| Crystal | Space group | Method | Remark | Enthalpy of mixing ΔH_mix from the Pnma end members YGaO3 and YAlO3 [meV per atom] |
|---|---|---|---|---|
| Y4AlGa3O12 | P-1 | HSE | - | 4.148 |
| yttrium aluminum gallium oxide Y4Al3GaO12 | P-1 | SCAN | doubtful: it includes the strain energy of another functional's geometry | 5.294 |